1. amorphous In-Ga-Zn oxide (In:Ga:Zn = 2:1:2), In atom (bonded to 5 O; 3.92 Å from the defect) at an O vacancy holding one H (charge +1; as H on metal; the missing O was bonded to 2 In and 1 Zn; nearest metals In at 2.1 Å, Zn at 2.5 Å, Zn at 2.6 Å, In at 2.7 Å and Zn at 3.2 Å): DFT (r2SCAN) (remark: not checked against measurements; a learned potential made the glass; without the cell's charged background, about 0.2 eV higher per unit of positive charge; with the core hole its sign may differ) In 1s BE shift (initial state only) vs. mean In BE of the defect-free film 0.04 eV, change in the atom's initial-state In 1s binding energy on introducing the defect -0.12 eV
2. amorphous oxide with a metal composition of In:Ga:Zn = 10:1:1, In atom (bonded to 6 O; 3.71 Å from the defect) at an O vacancy holding one H (charge -1; as H on metal; the missing O was bonded to 2 In and 1 Ga; nearest metals In at 1.6 Å, In at 2.1 Å, Ga at 2.4 Å, Zn at 3.6 Å and In at 3.9 Å): DFT (r2SCAN) (remark: not checked against measurements; a learned potential made the glass; it may ionize in a larger cell; metals trap two of the electrons, and in HSE06 such forms are almost never as stable as charge +1; without the cell's charged background, about 0.2 eV higher per unit of positive charge; with the core hole its sign may differ) In 1s BE shift (initial state only) vs. mean In BE of the defect-free film 0.00 eV, change in the atom's initial-state In 1s binding energy on introducing the defect -0.03 eV
3. In-Zn-O in the amorphous phase (In:Zn at. ratio 1:1), In atom (neighbours O at 2.09, 2.11, 2.22, 2.25, 2.27 and 2.47 Å; nearest metal Zn at 3.12 Å; 3.2 Å from the defect) at interstitial H (charge +1; as a hydroxyl; nearest metals In at 2.6 Å, Zn at 2.6 Å, In at 2.6 Å, In at 2.7 Å and In at 3.2 Å): DFT (r2SCAN) (remark: not checked against measurements; a learned potential made the glass; without the cell's charged background, about 0.2 eV higher per unit of positive charge; with the core hole its sign may differ) In 1s BE shift (initial state only) vs. mean In BE of the defect-free film 0.23 eV, change in the atom's initial-state In 1s binding energy on introducing the defect 0.75 eV
4. In-Ga-O in the amorphous phase (In:Ga at. ratio 3:1), In atom (bonded to 6 O; 3.74 Å from the defect) at interstitial H (charge -1; as H on metal; nearest metals In at 1.7 Å, In at 2.1 Å, In at 2.9 Å, Ga at 3.0 Å and In at 3.6 Å): DFT (r2SCAN) (remark: not checked against measurements; a learned potential made the glass; usually not the lowest form at this charge; includes a lasting rearrangement of the glass; without the cell's charged background, about 0.2 eV higher per unit of positive charge; with the core hole its sign may differ) In 1s BE shift (initial state only) vs. mean In BE of the defect-free film -0.45 eV, change in the atom's initial-state In 1s binding energy on introducing the defect -0.16 eV
5. In-Ga-O in the amorphous phase (In:Ga at. ratio 2:1), In atom (neighbours O at 2.14, 2.15, 2.15, 2.32 and 2.55 Å; H at 1.74 Å; nearest metal Ga at 3.24 Å; 1.74 Å from the defect) at interstitial H (charge -1; as H on metal; nearest metals In at 1.7 Å, In at 2.7 Å, In at 2.9 Å, In at 3.3 Å and In at 3.4 Å): DFT (r2SCAN) (remark: not checked against measurements; a learned potential made the glass; usually not the lowest form at this charge; includes a lasting rearrangement of the glass; without the cell's charged background, about 0.2 eV higher per unit of positive charge; with the core hole its sign may differ) In 1s BE shift (initial state only) vs. mean In BE of the defect-free film -0.10 eV, change in the atom's initial-state In 1s binding energy on introducing the defect -0.69 eV
6. In$_2$O$_3$ (amorphous), In atom (bonded to 5 O; 3.35 Å from the defect) at an O vacancy (charge +2; the missing O was bonded to 3 In; nearest metals In at 2.1 Å, In at 2.2 Å, In at 2.4 Å, In at 2.8 Å and In at 3.3 Å): DFT (r2SCAN) (remark: not checked against measurements; a learned potential made the glass; without the cell's charged background, about 0.2 eV higher per unit of positive charge; with the core hole its sign may differ) In 1s BE shift (initial state only) vs. mean In BE of the defect-free film 0.08 eV, change in the atom's initial-state In 1s binding energy on introducing the defect 0.03 eV
7. In-Zn-O in the amorphous phase (In:Zn at. ratio 1:2), In atom (bonded to 5 O; 2.90 Å from the defect) at an O vacancy with one H 2.9 Å away (charge -1; as H on metal; the missing O was bonded to 1 In and 3 Zn; the metals nearest to the vacant site are Zn at 1.5 Å, Zn at 1.6 Å, Zn at 1.9 Å, In at 2.7 Å and In at 2.9 Å): DFT (r2SCAN) (remark: not checked against measurements; a learned potential made the glass; metals trap two of the electrons, and in HSE06 such forms are almost never as stable as charge +1; without the cell's charged background, about 0.2 eV higher per unit of positive charge; with the core hole its sign may differ) In 1s BE shift (initial state only) vs. mean In BE of the defect-free film 0.26 eV, change in the atom's initial-state In 1s binding energy on introducing the defect -0.01 eV
8. amorphous oxide with a metal composition of In:Ga:Zn = 1:2:1, In atom (bonded to 6 O; 3.18 Å from the defect) at an O vacancy with one H 3.9 Å away (charge -1; as H on metal; the missing O was bonded to 1 In, 2 Ga and 1 Zn; the metals nearest to the vacant site are Ga at 1.8 Å, In at 2.0 Å, In at 2.2 Å, Zn at 2.5 Å and In at 3.2 Å): DFT (r2SCAN) (remark: not checked against measurements; a learned potential made the glass; the structure isn't a minimum in HSE06; metals trap two of the electrons, and in HSE06 such forms are almost never as stable as charge +1; without the cell's charged background, about 0.2 eV higher per unit of positive charge; with the core hole its sign may differ) In 1s BE shift (initial state only) vs. mean In BE of the defect-free film 0.07 eV, change in the atom's initial-state In 1s binding energy on introducing the defect 0.13 eV
9. In-Zn-O in the amorphous phase (In:Zn at. ratio 2:1), In atom (neighbours O at 2.11, 2.12, 2.13 and 2.25 Å; H at 1.82 Å; nearest metal Zn at 3.19 Å; 1.82 Å from the defect) at an O vacancy holding one H (charge +1; as H on metal; the missing O was bonded to 4 In; nearest metals In at 1.9 Å, In at 2.4 Å, In at 2.4 Å, In at 2.8 Å and Zn at 3.5 Å): DFT (r2SCAN) (remark: not checked against measurements; a learned potential made the glass; without the cell's charged background, about 0.2 eV higher per unit of positive charge; with the core hole its sign may differ) In 1s BE shift (initial state only) vs. mean In BE of the defect-free film 0.11 eV, change in the atom's initial-state In 1s binding energy on introducing the defect 0.36 eV
10. amorphous oxide with a metal composition of In:Ga:Zn = 2:1:3, In atom (bonded to 5 O; 3.56 Å from the defect) at an O vacancy with two H 3.6 and 3.9 Å away (charge +2; as one H on metal and a hydroxyl; the missing O was bonded to 1 In and 3 Zn; the metals nearest to the vacant site are Zn at 1.7 Å, Zn at 2.2 Å, Zn at 2.2 Å, In at 2.5 Å and Zn at 3.0 Å): DFT (r2SCAN) (remark: not checked against measurements; a learned potential made the glass; without the cell's charged background, about 0.2 eV higher per unit of positive charge; with the core hole its sign may differ) In 1s BE shift (initial state only) vs. mean In BE of the defect-free film -0.17 eV, change in the atom's initial-state In 1s binding energy on introducing the defect 0.05 eV
11. In-Zn-O in the amorphous phase (In:Zn at. ratio 5:1), In atom (bonded to 5 O; to 6 O without the defect; 2.63 Å from the defect) at an O vacancy (charge +2; the missing O was bonded to 4 In; nearest metals In at 2.1 Å, In at 2.4 Å, In at 2.6 Å, In at 3.1 Å and In at 3.1 Å): DFT (r2SCAN) (remark: not checked against measurements; a learned potential made the glass; without the cell's charged background, about 0.2 eV higher per unit of positive charge; with the core hole its sign may differ) In 1s BE shift (initial state only) vs. mean In BE of the defect-free film 0.20 eV, change in the atom's initial-state In 1s binding energy on introducing the defect 0.31 eV
12. In-Ga-O in the amorphous phase (In:Ga at. ratio 1:2), In atom (bonded to 5 O; 3.76 Å from the defect) at an O vacancy (charge +2; the missing O was bonded to 2 In and 1 Ga; nearest metals In at 2.2 Å, In at 2.3 Å, Ga at 2.8 Å, Ga at 3.3 Å and Ga at 3.5 Å): DFT (r2SCAN) (remark: not checked against measurements; a learned potential made the glass; includes a lasting rearrangement of the glass; without the cell's charged background, about 0.2 eV higher per unit of positive charge; with the core hole its sign may differ) In 1s BE shift (initial state only) vs. mean In BE of the defect-free film 0.51 eV, change in the atom's initial-state In 1s binding energy on introducing the defect 0.12 eV
13. amorphous In-Ga oxide (In:Ga = 1:5), In atom (with a share of the trapped electrons; neighbours O at 2.11, 2.12 and 2.13 Å; nearest metal Ga at 2.62 Å; 5.15 Å from the defect) at an O vacancy holding one H (charge -1; as H on metal; the missing O was bonded to 3 Ga; nearest metals Ga at 1.8 Å, Ga at 1.8 Å, Ga at 2.6 Å, Ga at 3.4 Å and Ga at 3.5 Å): DFT (r2SCAN) (remark: not checked against measurements; a learned potential made the glass; metals trap two of the electrons, and in HSE06 such forms are almost never as stable as charge +1; includes a lasting rearrangement of the glass; without the cell's charged background, about 0.2 eV higher per unit of positive charge; with the core hole its sign may differ) In 1s BE shift (initial state only) vs. mean In BE of the defect-free film 0.23 eV, change in the atom's initial-state In 1s binding energy on introducing the defect -0.28 eV
14. amorphous In-Ga-Zn oxide (In:Ga:Zn = 3:2:1), In atom (bonded to 6 O; 2.57 Å from the defect) at interstitial H (charge +1; as a hydroxyl; nearest metals Zn at 2.4 Å, In at 2.6 Å, Zn at 2.8 Å, Ga at 3.2 Å and Ga at 3.4 Å): DFT (r2SCAN) (remark: not checked against measurements; a learned potential made the glass; without the cell's charged background, about 0.2 eV higher per unit of positive charge; with the core hole its sign may differ) In 1s BE shift (initial state only) vs. mean In BE of the defect-free film 0.03 eV, change in the atom's initial-state In 1s binding energy on introducing the defect 0.06 eV
15. InGaZnO$_4$ quenched into the amorphous state at 3 K ps⁻¹, In atom (bonded to 6 O; 3.71 Å from the defect) at interstitial H (charge +1; as a hydroxyl; nearest metals Ga at 2.5 Å, In at 2.7 Å, Ga at 2.9 Å, In at 3.1 Å and Zn at 3.1 Å): DFT (r2SCAN) (remark: not checked against measurements; a learned potential made the glass; without the cell's charged background, about 0.2 eV higher per unit of positive charge; with the core hole its sign may differ) In 1s BE shift (initial state only) vs. mean In BE of the defect-free film 0.01 eV, change in the atom's initial-state In 1s binding energy on introducing the defect 0.03 eV
16. amorphous oxide with a metal composition of In:Ga:Zn = 3:1:2, In atom (bonded to 5 O; to 6 O without the defect; 2.28 Å from the defect) at an O vacancy with one H 2.3 Å away (charge -1; as H on metal; the missing O was bonded to 3 In and 1 Ga; the metals nearest to the vacant site are Ga at 1.8 Å, In at 2.1 Å, In at 2.3 Å, In at 2.7 Å and Zn at 3.0 Å): DFT (r2SCAN) (remark: not checked against measurements; a learned potential made the glass; the structure isn't a minimum in HSE06; it may ionize in a larger cell; metals trap two of the electrons, and in HSE06 such forms are almost never as stable as charge +1; without the cell's charged background, about 0.2 eV higher per unit of positive charge; with the core hole its sign may differ) In 1s BE shift (initial state only) vs. mean In BE of the defect-free film 0.40 eV, change in the atom's initial-state In 1s binding energy on introducing the defect 0.30 eV